Simulation summary

Crystal & Symmetry & Case & Functional & Remark & Ionization energy [eV] \\
\hline
rhombohedral B4N3P & R-3m & 2D form, 1 layer thick & HSE06@PBE & doubtful & 6.59 \\